Within TASK, an O vacancy near the interface of SiO2 on Si3N4 (model 2) (at a depth of 5.4 Å in amorphous SiO2 from interface 1, 2-fold coordinated by Si) (remark: one site in one model; a metastable level in HSE06; the carrier is trapped on other atoms nearby; its rebonding leaves an atom further out short of a bond; the same calculation in HSE06 missed its lab check) is found to have a +2/+1 trap level above the valence band edge of amorphous Si3N4 of 0.17 eV. Within DFT (r2SCAN), V_N near the a-Al2O3/a-Si3N4 interface (at a depth of 1.8 Å in amorphous Si3N4 from interface 2, 3-fold coordinated by Si) (remark: one site in one model; a metastable level in HSE06; the glass itself may hold the carrier; the same calculation in HSE06 missed its lab check) is found to have a +3/+2 trap level above the valence band edge of amorphous Si3N4 of 0.63 eV.